With LDA on rescaled PBEsol geometries, we obtain for the step along [010] on the (100) surface of Co in Fm-3m (unreconstructed, one layer high, from the vicinal (501) surface with terraces 8.7 Å wide) (remark: the same calculation in r2SCAN+rVV10 missed its lab check) a step energy per repeat unit along the edge of 417 meV and a ledge energy per unit length of 121.6 meV/Å.